{"compound": "YSc2In3N6", "space_group": "#164", "method": "WC", "directionally averaged hole effective mass (harmonic mean) [m0]": 0.435}